Calculated properties

Calculations on wolframite-type scandium tantalate with DFT-HSE06 yield a calculated band gap of 5.83 eV.
With DFT-HSE06, we obtain for Ga4 O7 Sr1 in C2/c a calculated band gap of 4.36 eV.
With B3LYP, we obtain for scheelite-type BaMoO4 in I41/a a calculated band gap of 5.94 eV. As measured, it has an optical gap of 4.47 eV (scheelite, powder, ball-milled 30 min at 850 rpm, crystallite size 27 nm, UV-Vis absorption).
Calculations on Na3GaF6 (sodium hexafluorogallate) in P21/c with DFT-HSE06 yield a calculated band gap of 8.60 eV.
With an optimally tuned hybrid with spin-orbit coupling, we obtain for MgCdSn2As4 in I-4 a calculated band gap of 0.78 eV.
Calculations on Ba1 Pd1 Sn3 in I4mm with DFT-r2SCAN yield a calculated band gap of 0.00 eV.
Calculations on Ag2MgGeO4 in I-4 with G0W0 with spin-orbit coupling yield a calculated band gap of 2.26 eV.
With rev-vdW-DF2, we obtain for Dy1 Na1 S2 in R-3m (remark: 4f levels left out) a calculated band gap of 2.19 eV.
With r2SCAN+U, we obtain for double perovskite LiLa2NbO6 a calculated band gap of 3.95 eV.
With r2SCAN+rVV10, we obtain for P4S5 (tetraphosphorus pentasulfide) in P21 a calculated band gap of 2.50 eV.
Calculations on Cu1 In1 Mg2 S4 in I-42m with HSE06+D3 yield a calculated band gap of 2.61 eV.
Calculations on ZnBeO2 in I-42d with DFT-HSE06 yield a calculated band gap of 4.65 eV.
With DD-RSH-CAM with spin-orbit coupling, we obtain for Cu1 Ga1 Te4 Zn2 in I-42m a calculated band gap of 1.81 eV.
Calculations on Ga2 Se5 in C2/m with r2SCAN+D4 yield a calculated band gap of 1.44 eV.
With DFT-r2SCAN, we obtain for In1 Li2 Pd1 in F-43m a calculated band gap of 0.00 eV.
With HSEsol, we obtain for CaFe2O4-type calcium gallate a calculated band gap of 5.28 eV.